When MoO(OH)I<sub>2</sub>(ads) → MoO<sub>2</sub>I<sub>2</sub>(ads) + H(ads) on the Mo(111) surface is calculated with r²SCAN+rVV10//rev-vdW-DF2 (remark: the same calculation in rev-vdW-DF2 missed its lab check; the barrier may be far too high, as the path may not begin at the reactant's lowest pose), the forward barrier E<sub>a</sub>,fwd, referenced to the adsorbed reactant is 2.00 eV.
We ran optB88-vdW//rev-vdW-DF2 on the reaction Mo(N(CH3)2)4* → Mo(N(CH3)2)3* + N(CH3)2* on Si-terminated tetragonal MoSi2(112) (remark: the same calculation in rev-vdW-DF2 missed its lab check; the path may rise further; the barrier may be too low, as DFT didn't follow the whole path; only an estimate, as no saddle converged) and found that its forward barrier E<sub>a</sub>,fwd, referenced to the adsorbed reactant is 0.45 eV and its E<sub>TS</sub> relative to the gas-phase reactant is -1.39 eV.
When the surface reaction Ti(CH<sub>3</sub>)F<sub>3</sub>(a) → TiF<sub>3</sub>(a) + CH<sub>3</sub>(a) over Al-terminated TiAl(110) (γ phase) is calculated with r²SCAN+rVV10//rev-vdW-DF2 (remark: the same calculation in rev-vdW-DF2 missed its lab check; the slab's lower magnetic state isn't used), the forward barrier E<sub>a</sub>,fwd, referenced to the adsorbed reactant is 1.10 eV.
We ran r²SCAN+rVV10//rev-vdW-DF2 on *Mo(NH)Br<sub>3</sub> → *MoBr<sub>3</sub> + *NH on β-Mo<sub>2</sub>N(001) (Mo/N-terminated) (remark: the same calculation in rev-vdW-DF2 missed its lab check; the program warned about an electronic state; a reactant or product has no intact minimum) and found that its forward barrier E<sub>a</sub>,fwd, referenced to the adsorbed reactant is 1.06 eV.
When CH<sub>3</sub>CHC(ads) → CH<sub>2</sub>CHC(ads) + H(ads) on the Ru(0001) surface is calculated with r²SCAN+rVV10//rev-vdW-DF2 (remark: the same calculation in rev-vdW-DF2 missed its lab check), the forward barrier E<sub>a</sub>,fwd, referenced to the adsorbed reactant is 0.69 eV.
We ran r²SCAN+rVV10//rev-vdW-DF2 on the reaction AlFI2* → AlFI* + I* on Al/Co-terminated CoAl(110) (remark: the same calculation in rev-vdW-DF2 missed its lab check; an adsorbate has partly split; the slab's lower magnetic state isn't used) and found that its forward barrier E<sub>a</sub>,fwd, referenced to the adsorbed reactant is 0.24 eV.
We ran optB88-vdW//rev-vdW-DF2 on scission of surface-bound Rh(C<sub>2</sub>H<sub>5</sub>)(CO)<sub>2</sub> into surface-bound Rh(CO)<sub>2</sub> and C<sub>2</sub>H<sub>5</sub> on Rh(111) (remark: the same calculation in rev-vdW-DF2 missed its lab check) and found that its forward barrier E<sub>a</sub>,fwd, referenced to the adsorbed reactant is 0.45 eV.
We ran optB88-vdW//rev-vdW-DF2 on the reaction Hacac* → acac* + H* on Si-terminated CoSi2(111) (Hacac: acetylacetone (enol), acac: acetylacetonate) (remark: the same calculation in rev-vdW-DF2 missed its lab check) and found that its forward barrier E<sub>a</sub>,fwd, referenced to the adsorbed reactant is 0.48 eV and its E<sub>TS</sub> relative to the gas-phase reactant is -0.38 eV.
When the decomposition of adsorbed SiH<sub>2</sub>N(C(CH<sub>3</sub>)(NCH(CH<sub>3</sub>)<sub>2</sub>))(CH(CH<sub>3</sub>)<sub>2</sub>) to adsorbed N,N'-diisopropylacetamidinate and adsorbed SiH<sub>2</sub> on Cu(111) (iPr-amd: N,N'-diisopropylacetamidinate) is calculated with optB88-vdW//rev-vdW-DF2 (remark: the same calculation in rev-vdW-DF2 missed its lab check), the forward barrier E<sub>a</sub>,fwd, referenced to the adsorbed reactant is 0.84 eV.
When the cleavage of surface-bound AlF into adsorbed Al and F atoms on the Al-terminated (110) facet of Al<sub>3</sub>Ti is calculated with r²SCAN+rVV10//rev-vdW-DF2 (remark: the same calculation in rev-vdW-DF2 missed its lab check), the forward barrier E<sub>a</sub>,fwd, referenced to the adsorbed reactant is 0.87 eV and the E<sub>TS</sub> relative to the gas-phase reactant is -1.46 eV.
When the reaction W(Cp)* → W(cyclo[CCHCHCHCH])* + H* on W(110) is calculated with RPBE//rev-vdW-DF2, the forward barrier E<sub>a</sub>,fwd, referenced to the adsorbed reactant is 0.93 eV.
We ran r²SCAN+rVV10//rev-vdW-DF2 on the decomposition step of surface-bound cyclic CH(O)CHCH<sub>2</sub>CHCHCH to cyclic CCH(O)CHCH<sub>2</sub>CHCH plus adsorbed H on Ir(211) (remark: the same calculation in rev-vdW-DF2 missed its lab check) and found that its forward barrier E<sub>a</sub>,fwd, referenced to the adsorbed reactant is 0.84 eV.
We ran optB88-vdW//rev-vdW-DF2 on the reaction CH3NH* → CH3* + NH* on Si-terminated NbSi2(10-12) (remark: the same calculation in rev-vdW-DF2 missed its lab check; the surface itself rearranges) and found that its forward barrier E<sub>a</sub>,fwd, referenced to the adsorbed reactant is 2.14 eV.
We ran optB88-vdW//rev-vdW-DF2 on the reaction Ir(cyclo[CCH2CH2CHCHCH2CH2CH])* → Ir* + cyclo[CCH2CH2CHCHCH2CH2CH]* on Si-terminated IrSi(011) (axes b < a < c) (remark: the same calculation in rev-vdW-DF2 missed its lab check; only an estimate, as no saddle converged) and found that its forward barrier E<sub>a</sub>,fwd, referenced to the adsorbed reactant is 1.59 eV.
When CH<sub>3</sub>C(CH<sub>2</sub>)NC(ads) → CH<sub>3</sub>C(CH)NC(ads) + H(ads) on the Ni(111) surface is calculated with rev-vdW-DF2 (remark: this method missed its lab check), the forward barrier E<sub>a</sub>,fwd, referenced to the adsorbed reactant is 0.54 eV.
When CCCCC dissociation into CCC and C2 on the Si-terminated (011) surface of PtSi (lattice axes b < a < c) is calculated with optB88-vdW//rev-vdW-DF2 (remark: the same calculation in rev-vdW-DF2 missed its lab check; a much lower path may exist), the forward barrier E<sub>a</sub>,fwd, referenced to the adsorbed reactant is 2.57 eV.